Calculations on the Ir-Co-Al compound IrCo2Al (space group Immm) (-1.5% strain along the [100] axis, no transverse cell relaxation) with DFT-PBEsol yield a calculated band gap E_g of 0.0 eV.
With WC, we obtain for Nb3HfO8 (space group C222) (on the lattice of Nb3VO8) a density of states within about 0.4 eV of the Fermi energy of 0.298 states/eV per atom.
Calculations on the Au-Cu-Sn compound AuCuSn2 (space group P-3m1) with LAK (remark: doubtful: it includes the strain energy of another functional's geometry) yield an E_form of 0.1 eV/atom.
With DFT-PBEsol, we obtain for Fe2CoNi (space group P4/mmm) (on the lattice of Fe2CoPd) a lowest zone-centre optic mode frequency (negative when imaginary) of 154.3 cm⁻¹.
Calculations on GeSi5 (space group Imm2) (+2% [001] uniaxial strain) with HSE06@PBE yield a calculated band gap E_g of 1.0 eV.
With DFT (LDA), we obtain for TiCrC2 (titanium chromium carbide) (space group P4/mmm) (remark: doubtful) a lowest zone-centre optic mode frequency (negative when imaginary) of 260.0 cm⁻¹.
Calculations on Y2Bi2Se3Te3 (space group Cm) (-4.5% isotropic strain within the (100) plane) with r²SCAN+D3(BJ) yield a hole effective mass m_h* harmonically averaged over directions of 0.506 m₀, a ΔE vs. the undeformed cell of 36.72 meV atom⁻¹ and an average in-plane stress (tensile positive) of -4.367 GPa.
Measurements on unstrained ZrRuSi (Fe2P type, P-62m) find a = 6.684, c = 3.672 Å (298 K). With DFT-PBE, we obtain for ZrRuSi (zirconium ruthenium silicide) (space group P-62m) (-2% isotropic strain within the (0001) plane) a lattice constant a of 6.568 Å, a c of 3.790 Å, a calculated density of 7.755 g/cm³, a mean nearest-neighbour distance of 2.577 Å, a min. Ru–1NN distance of 2.483 Å and a distance from ruthenium to the furthest atom in its first coordination sphere of 3.058 Å.